compound, space group, system, method, remark, result, measured
Ag2FeSnS4, "Fmm2, No. 42", -, DFT-PBEsol, -, unit cell dimension a 7.759 Å; lattice constant b 7.760 Å; lattice parameter c 11.59 Å; ρ 4.936 g/cc; ⟨d_NN⟩ 2.336 Å, "Ag2FeSnS4 (hocartite, I-42m): density = 4.77 g/cm³ (calculated for ideal formula, X-ray cell)"
Ti3VC2P2, "P-3m1, No. 164", -, DFT-HSE06, -, formation energy from the elements -1.09 eV per atom, -
NaLi3ZrSe2S2, Cmm2, -, PET-MAD-S 1.6+D3(BJ) (machine-learned potential), -, formation energy from the elements -1.48 eV per atom, -
RbBeSb, "P6_3/mmc, No. 194", -, mBEEF, -, harmonic mean of the directional hole effective masses 0.308 m_e, -
C12H6Se6, "C2/c, No. 15", at 6 GPa, r2SCAN+D3(BJ), -, ΔV/V -21.87 %, -
ordered In2.5Ga0.5AlNP3, "Cm, No. 8", -1% uniaxial strain along [001], DFT-r2SCAN, -, maximum distance from In to its first-shell neighbors 2.566 Å; mean transverse normal strain 0.305 %, -
BeHgCuS3, Imm2, -, DFT-PBEsol, -, V/N 18.2 Å^3/atom, -
LiZrIrSi, "F-43m, No. 216", -, WC, -, incompressibility 168 GPa, -
HfRh, "Pmma, No. 51", on the lattice of NbRh, HSEsol, -, calculated E_gap 0.00 eV, "unstrained HfRh (phase not stated): band gap = 0 eV (a metal, no gap)"
TiMo4, "C2/m, No. 12", +3% biaxial strain in the (010) plane, SevenNet-l3i5 (machine-learned potential), -, elastic strain energy 16.74 meV per atom; mean in-plane stress (negative in compression) 5.424 GPa, -
CuMo8, "I4/mmm, No. 139", +0.5% uniaxial strain along [110], DFT (LDA), -, density of states N(E) averaged over approximately E_F ± 0.2 eV 0.797 states/eV per atom, -
MgIr2Al2, Pmmn, -, MS1, doubtful: it includes the strain energy of another functional's geometry, formation energy from the elements -0.60 eV per atom, -